First-principles data

Hf2BiNaO6 in R3, [11-20] axis strained uniaxially by +3%; PBEsol; lowest zone-centre optic mode frequency (negative when imaginary): 93.56 cm-1; average high-frequency dielectric constant: 5.087; static refractive index n(0) averaged over directions: 2.255
Sb3AlN3As in Pm; PBEsol; average distance from the Sb site to its first coordination shell: 2.223 Å